Computed values

We ran r²SCAN on an In atom (bonded to 6 O; to 5 O without the defect; 3.82 Å from the defect) at interstitial H (charge -1; as H on metal; nearest metals In at 1.9 Å, In at 2.0 Å, Ga at 2.6 Å, In at 2.9 Å and Ga at 3.4 Å) in amorphous InGaO_x (In/Ga = 1/1) (remark: such values missed their lab check, which had only other elements; a learned potential made the glass; usually not the lowest form at this charge; includes a lasting rearrangement of the glass) and found that its quadrupole coupling C_Q of ¹¹⁵In is -293 MHz and its field-gradient asymmetry η is 0.49.
When a surface O atom (bonded to Si, and to Hf of the adsorbate; 0.4 Å below the adsorbate-free surface's top heavy atom) beside the adsorbed product of the step O-H* + Hf(NEtMe)4 → O-Hf(NEtMe)3* + HNEtMe on a-SiO2 (4.1 OH/nm²) (coverage 0.69 per nm²) is calculated with HSE06 ΔSCF on r2SCAN+rVV10 geometries (remark: its lab check passed, but had no case like this; one small patch, and a learned potential made the glass; the surface is metastable, as it has a lower form; the product may have lower forms), the core-level O 1s binding energy (from the vacuum level of the adsorbate-free surface, calibrated to one measured line) is 536.73 eV and the core-level O 1s binding-energy shift (relative to the substrate's own line) is -1.44 eV.
We ran r2SCAN + T-matrix and Boltzmann transport on a hydrogen atom occupying an oxygen lattice site in IGZO [R3m] (ordered model, (1 Ga + 3 Zn)-coordinated O site, charge +1, no free-carrier scattering, 1e20 defects/cm³) (remark: this method missed its lab check on dopants that give free carriers; the defect's scattering is probably a little low; the real, disordered material conducts heat much less well) and found that its lattice thermal conductivity at 300 K (perpendicular to c) is 22.0 W/(m K) and its lattice thermal conductivity at 300 K (along c) is 17.3 W/(m K).
When interstitial H in monoclinic ZrO2 [P21/c] (charge +1, no free-carrier scattering, averaged over directions) is calculated with r2SCAN + T-matrix and Boltzmann transport (remark: this method missed its lab check on dopants that give free carriers; the defect's scattering is probably a little low; the host's anharmonic force constants fit less well than usual), the lattice thermal conductivity at 300 K (1e17 defects/cm³) is 10.8 W/(m K), the lattice thermal conductivity at 300 K (1e18 defects/cm³) is 10.8 W/(m K), the lattice thermal conductivity at 300 K (1e19 defects/cm³) is 10.7 W/(m K), the lattice thermal conductivity at 300 K (1e20 defects/cm³) is 10.4 W/(m K) and the lattice thermal conductivity at 300 K (1e21 defects/cm³) is 8.28 W/(m K).
When the band of the Ru-N stretch of NH2 bonded to N and Ru (mixed with the skeletal bend at NH bonded to N and two Ru; one mode per cell) at the reacting site after the step N2H4 → NHNH2* + H* (N2H4 dissociates at a bond to H) on bare Ru(0001) (1.0 nm² cell) is calculated with rev-vdW-DF2 (remark: such values missed their lab check in r2SCAN+rVV10; the product may have lower forms), the harmonic wavenumber is 408 cm-1.
We ran r2SCAN-D4/SMD//B3LYP-D4 on the aqueous cleavage of the Si-O bond of Si(OPO(OH)2)(OSiH3)2-OSiH3 (a cluster model of SiO2) by HF2⁻ (3 further explicit waters, etchant at 1 mol/L, an alternative to the lowest path found, associative path) (remark: this method missed its lab check) and found that its Gibbs energy barrier at 25 °C (largest rise from the reactants or any minimum reached first) is 26.5 kJ/mol.
When a pair made of oxygen in an interstitial position and a zinc substitutional in diamond cubic elemental silicon (in its lowest form at each charge) is calculated with HSE06, the transition level above valence band (0/-1) is 0.97 eV, the pressure coefficient of the transition level's height above the valence band (0/-1) is 43 meV/GPa and the pressure coefficient of the transition level's depth below the conduction band (0/-1) is -61 meV/GPa.
When the aqueous cleavage of the Si-N bond of Si(NHSiH3)F2-NHSiH3 (a cluster model of silicon nitride) by OH⁻ (3 further explicit waters, etchant at 1 mol/L, associative path) is calculated with PBE0-D3(BJ)/SMD//B3LYP-D4 (remark: this method missed its lab check; ωB97M-V's Si-N barriers are far below those from measured etch rates), the Gibbs energy barrier at 25 °C (largest rise from the reactants or any minimum reached first) is 46.7 kJ/mol and the log10 of the Eyring rate per bond in s⁻¹ (25 °C, 1 mol/L of etchant) is 4.6.
When an isolated pair of neutral He and La atoms (lowest electronic state found) is calculated with scalar-relativistic r2SCAN, the energy of the next electron configuration found above the lowest (1.5 Å apart) is 0.45 eV, the energy of the next electron configuration found above the lowest (1.6 Å apart) is 0.33 eV, the energy of the next electron configuration found above the lowest (1.8 Å apart) is 0.17 eV, the energy of the next electron configuration found above the lowest (2 Å apart) is 0.07 eV, the energy of the next electron configuration found above the lowest (2.2 Å apart) is 0.03 eV and the energy of the next electron configuration found above the lowest (2.4 Å apart) is 0.01 eV.
We ran PBE0-D3(BJ)/SMD//B3LYP-D4 on the aqueous cleavage of the In-O bond of InF2(H2O)-OIn(OH)2(H2O) (a cluster model of In2O3) by HF2⁻ (3 further explicit waters, etchant at 1 mol/L, an alternative to the lowest path found, a path on which the metal first binds the new group) (remark: this method missed its lab check; the metal has fewer neighbors than in many solids, so may react far more easily than its film; the metal may hold too few waters; ωB97M-V's barriers on metals are below measured ones; forms with a further bridge, which can be much lower, were left out) and found that its Gibbs energy barrier at 25 °C (largest rise from the reactants or any minimum reached first) is 47.8 kJ/mol.
When the reaction Cu(P(CH3)3)(acac)(g) + 34 Al(CH3)2Cl(g) → CuAl2(s) + 15 AlH(CH3)2(g) + 17 Al(CH3)Cl2(g) + P(CH3)3(g) + CH2CCHCCH(g) + 3/2 C2H2(g) + 2 CO(g) + 16 CH3(g) (acac: acetylacetonate) is calculated with r2SCAN+rVV10//rev-vdW-DF2 (remark: this method missed its lab check, putting depositions too far uphill), the electronic reaction energy is 49.92 eV, the reaction free energy with each gas at 1 bar (200 °C) is 34.31 eV, the reaction free energy with each gas at 1 bar (300 °C) is 31.79 eV and the reaction free energy with each gas at 1 bar (400 °C) is 29.25 eV.
When the reaction O-H* + Ru(tmm)(CO)3 → O-Ru(CO)3(tmm·H)* (Ru(tmm)(CO)3 = tricarbonyl(trimethylenemethane)ruthenium) at a full inhibitor layer of aniline (bound by aniline + OH* → C6H6N* + H2O; 4.5 per nm²), less one molecule per cell, on a-Al2O3 (7.2 OH/nm²) (1.11 nm² cell) is calculated with rev-vdW-DF2//r2SCAN+rVV10 (remark: not checked against measurements; a surface atom is drawn up, over an unknown barrier; from a constrained structure, not a true saddle; one patch of a glass that a learned potential made; the slab has a lower form), the transition-state energy (relative to the separated reactants) is 3.29 eV, the activation barrier (from the adsorbed state) is 3.72 eV and the shift of the transition-state energy by the inhibitor (inhibited less uninhibited surface, each at its best site) is 2.60 eV.
We ran rev-vdW-DF2 on adsorbed SiHCH2CHCH2 on the Si-terminated (011) facet of IrSi (axes chosen so that b < a < c) and found that its net Bader charge on the adsorbate is 0.09 e, its work function change on adsorption (one adsorbate per 1.57 nm²) is -0.33 eV and its highest harmonic wavenumber of the adsorbate is 3007 cm-1.
When Cu migration by the vacancy mechanism in W [Pm-3n] (on W's site, paired with a vacancy of W) is calculated with PBEsol on r2SCAN geometries (remark: not checked against measurements), the migration barrier (in all three dimensions) is 2.95 eV, the top of the highest hop in which the guest moves (above the lowest guest-vacancy pair) is 2.58 eV and the solute-vacancy binding energy (positive if they attract) is 0.13 eV.
We ran r2SCAN+rVV10 on the reaction C=C + HF → C(F)-CH of one molecule with one C=C bond in hydrogenated amorphous carbon (a-C:H) with 36% H (modelled as C96H54) (at one 1.37 Å bond picked for a low product, with the attacked C bonded to 1 H and 2 C, and the double bond's other C to 3 C at angles of 108° and 127° to the bond, with the molecule beside it, before it reacts) (remark: the glass is a bond-switching model) and found that its Bader charge of the attacked C is -0.10 e, its Bader charge of the double bond's other C is 0.04 e, its Bader charge of the molecule's F is -0.78 e and its Bader charge of the transferred H is 0.73 e.
When one F atom replacing one O atom in amorphous Ga-Zn oxide (Ga:Zn atomic ratio 2:1) (at an O site originally bonded to Ga at 1.84 Å, Ga at 1.86 Å, Ga at 1.87 Å, Fermi level at the conduction band minimum, against ½F2 and ½O2) is calculated with HSE06 (remark: a learned potential made the glass; not checked against measurements; one site in one model), the formation energy (charge +1) is 0.64 eV.
We ran r2SCAN+rVV10 + harmonic transition-state theory on rescaled r2SCAN geometries and vibrations on interstitial phosphorus diffusion in IrAl [Pm-3m] (under 1 bar each of PH3 and H2, as if the solution stayed dilute and no compound formed) (remark: not checked against measurements; the real crystal is probably full of vacancies, unlike this ideal one; the small cell strains the interstitial, raising its energy; the small cell strains the saddle, raising its energy) and found that its log10 of the permeability in atoms/(m s) (100 °C) is -77.6, its log10 of the permeability in atoms/(m s) (400 °C) is -32.7 and its log10 of the permeability in atoms/(m s) (800 °C) is -11.7.
We ran r2SCAN-D4//ωB97X-D3(BJ) on gaseous SiH(NiPr2) (name: (diisopropylamido)hydridosilicon) (remark: not checked against measurements) and found that its vertical ionization energy is 7.90 eV and its adiabatic ionization energy is 7.42 eV.
When an O atom (neighbours Ga at 1.81 Å (which has 4 O), In at 2.10 Å (5 O), In at 2.19 Å (6 O); 2.87 Å from the defect) at an O vacancy (charge +2; the missing O was bonded to 1 In, 1 Ga and 1 Zn; nearest metals Zn at 2.1 Å, Ga at 2.7 Å, In at 2.9 Å, Zn at 3.4 Å and Ga at 3.5 Å) in amorphous In-Ga-Zn oxide (In:Ga:Zn = 1:2:1) is calculated with r²SCAN (remark: such values missed their lab check; a learned potential made the glass; includes a lasting rearrangement of the glass), the quadrupole coupling C_Q of ¹⁷O is 4.31 MHz and the field-gradient asymmetry η is 0.70.
We ran HSE06 on r2SCAN geometries on a Ga atom (neighbours O at 1.83, 1.83 and 1.84 Å; H at 1.68 Å; nearest metal Ga at 2.93 Å; 1.68 Å from the defect) at an O vacancy holding one H (charge -1; as H on metal; the missing O was bonded to 1 In and 2 Ga; nearest metals Ga at 1.8 Å, Ga at 2.0 Å, Ga at 2.8 Å, In at 3.0 Å and Zn at 3.3 Å) in non-crystalline In–Ga–Zn oxide with [In]:[Ga]:[Zn] = 1:3:2 (remark: such values missed their lab check; a learned potential made the glass; metals trap two of the electrons, and in HSE06 such forms are almost never as stable as charge +1; includes a lasting rearrangement of the glass) and found that its quadrupole coupling C_Q of ⁷¹Ga is 15.5 MHz and its field-gradient asymmetry η is 0.66.
When the reaction Al(Cp)* → Al* + (Cp)* on Al-terminated RuAl(100) is calculated with rev-vdW-DF2 (remark: DFT didn't follow the whole path), the Al-C distance in the transition state (breaking bond) is 2.40 Å, the magnitude of the transition state's imaginary frequency (rigid slab) is 52 cm-1, the net Bader charge on the adsorbate in the transition state is -0.72 e and the zero-point correction to the forward barrier is -0.06 eV.
When P21/c-HfO2 (clamped to the polar phase's (011) plane at +1% biaxial strain, in its own lowest orientation) is calculated with r2SCAN+rVV10 (remark: not checked against measurements), the energy relative to the polar Pca21 film is 76.8 meV per formula unit.
When conversion of the ring species cyclo[C(CH2CH3)CH2CH2CH2CH]* to cyclo[C(CH2CH3)CH2CH2CHCH]* with release of H* onto Mo(110) is calculated with RPBE//rev-vdW-DF2 (remark: not checked against measurements), the reaction energy (each species adsorbed separately) is -0.34 eV.
When the aqueous conversion of [CoCl6]³⁻ (octahedral, singlet) to [CoCl6]³⁻ (octahedral, quintet) is calculated with PBE0-D3(BJ)/SMD//B3LYP-D4 with no outer waters (remark: not checked against measurements; a closed shell was kept, though an open one is lower), the standard Gibbs energy change at 25 °C is -38.2 kJ/mol.
When Br atom transfer from adsorbed SiBr2Cl2 to the Si-terminated C54-TiSi2(111) surface, leaving SiBrCl2* is calculated with rev-vdW-DF2 (remark: not checked against measurements), the reaction energy (each species adsorbed separately) is -0.98 eV.
When CH3NCH2 on Rh(111) is calculated with RPBE//rev-vdW-DF2 (remark: the same calculation in rev-vdW-DF2 missed its lab check), the adsorption energy (negative if bound) is -0.65 eV and the formation energy (against CH4(g), NH3(g) and H2(g)) is 2.66 eV.
When the reaction Ru(dmbd)(CO)3 → Ru(CO)3* + dmbd* (Ru(dmbd)(CO)3 = tricarbonyl(2,3-dimethylbutadiene)ruthenium) at a full inhibitor layer of butanal (bound by butanal → C4H7O* + ½ H2; 5.6 per nm²), less one molecule per cell, on clean TiN(100) (1.78 nm² cell) is calculated with optB88-vdW//r2SCAN+rVV10 (remark: not checked against measurements; from a constrained structure, not a true saddle; its electronic state is in doubt; the inhibitors move aside, over an unknown barrier), the activation barrier (from the adsorbed state) is 4.12 eV.
When Sc-doped zinc-blende AlN (33.3% of cations replaced) (stress-free, one quasi-random Al32Sc16N48 cell) is calculated with r2SCAN+rVV10, the volume per cation site is 23.25 Å³.
We ran PBE0-D3(BJ) on r2SCAN+rVV10 geometries on the reaction Si-C + HF → Si-F + H-C of one molecule with one Si-C bond in a-SiC:H (42 at.% H, Si40C44H60) (at one 1.91 Å bond picked for a low product, with the attacked Si bonded to 1 H and 3 C, and the leaving C to 1 H and 3 Si at angles of 101°, 103° and 131° to the bond) (remark: the same calculation in r2SCAN+rVV10 missed its lab check on reaction energies; the glass is a bond-switching model) and found that its reaction energy (from the free gas and the empty glass, negative if favourable) is -1.96 eV.
We ran RPBE on r2SCAN+rVV10 geometries on a shorted capacitor of polar (Pca21) Hf0.5Zr0.5O2 (001) between Mo(110) electrodes (8 cation planes thick, ordered alloy, bcc Mo strained to fit the film, abrupt single-domain model, polarization counted from cubic fluorite, with 1/6 O removed for each outermost cation at its top interface, polarized away from the top interface) (remark: the same calculation in HSE06 missed its lab check) and found that its electron barrier (interface that the polarization points away from) is 1.50 eV, its electron barrier (interface that the polarization points toward) is 1.26 eV, its hole barrier (interface that the polarization points away from) is 2.65 eV and its hole barrier (interface that the polarization points toward) is 2.89 eV.
When a freestanding [010]-oriented nanowire, 0.86 nm in diameter, of platinum monosilicide [Pnma] (14 atoms per repeat, as Pt7Si7, 300 K, current along the wire) is calculated with PBEsol + non-self-consistent spin-orbit coupling on rescaled r2SCAN geometries (remark: not checked against measurements; partly reconstructed from the ideal cut), the ballistic conductance (Fermi level shifted by -0.2 eV) is 4.46 G₀, the ballistic conductance (Fermi level shifted by -0.1 eV) is 3.34 G₀, the ballistic conductance (Fermi level shifted by +0.1 eV) is 3.26 G₀ and the ballistic conductance (Fermi level shifted by +0.2 eV) is 3.93 G₀.
We ran RPBE at r2SCAN's lattice on a pair made of hydrogen in an interstitial position and a titanium atom occupying a silicon lattice site in beta-trisilicon tetranitride (charge -2, Cs symmetry, local vibrational mode: the 2nd highest of 7) and found that its harmonic wavenumber (84-site cell, one k-point) is 1562 cm-1.